{"formula": "phosphosilicate glass with one P to eight Si (modelled as Si32P4O74)", "case": "reaction Si-O + HCl → Si-Cl + H-O of one molecule with one Si-O bond, at one 1.63 Å bond picked for a low transition state, with the attacked Si bonded to 4 O, and the leaving O to 2 Si at an angle of 127° to the bond, in the product", "xc": "r²SCAN+rVV10", "remark": "the glass is a bond-switching model", "interatomic distance from the attacked Si center to the leaving-group O [angstrom]": 2.73, "distance between the attacked Si and the Cl of the molecule [angstrom]": 2.07, "distance between the attacking molecule's chlorine and the transferring hydrogen [angstrom]": 2.27, "O···H distance (leaving atom to transferred atom) [angstrom]": 0.97}
{"formula": "amorphous Al2SiO5", "case": "reaction Si-O + H2O → Si-OH + H-O of one molecule with one Si-O bond, at one 1.61 Å bond picked for a low transition state, with the attacked Si bonded to 4 O, and the leaving O to 1 Si and 1 Al at an angle of 122° to the bond, in the product", "xc": "r²SCAN+rVV10", "remark": "a learned potential made the glass; other bonds change too; the attacked bond doesn't fully break", "interatomic distance from the attacked Si center to the leaving-group O [angstrom]": 1.74, "distance between the attacked Si and the O of the molecule [angstrom]": 2.01, "distance between the attacking molecule's oxygen and the transferring hydrogen [angstrom]": 2.12, "O···H distance (leaving atom to transferred atom) [angstrom]": 0.97}